Simulation summary

orthorhombic ordered PbS0.8Se0.2 (Immm, orthorhombic) by LDA (remark: doubtful: the gap is so narrow that the bands may be inverted) → hole effective mass (harmonic mean over directions) 0.094 m₀
B1 zirconium nitride by r²SCAN → DOS near E_F (about ±0.4 eV) 0.314 states/eV per atom
orthorhombic YThP4 (Pmn21, orthorhombic) by r²SCAN → DOS near E_F (about ±0.4 eV) 0.428 states/eV per atom
tetragonal Ta2Si (ditantalum silicide) (I4/mcm, tetragonal) by r²SCAN (remark: doubtful: it includes the strain energy of another functional's geometry) → formation energy -0.60 eV/atom; vs experiment: formation enthalpy -125.6 kJ/mol (298 K)